DFT results

formula	case	theory	remark	energy of the crystal that it was cut from relative to the bulk wurtzite (P63mc) phase [meV per cation]
12-cation-layer free-standing (110) slab of NaCl-type GaN (Fm-3m)	without adsorbed species	r2SCAN on r2SCAN+rVV10 geometries	not checked against measurements	929.5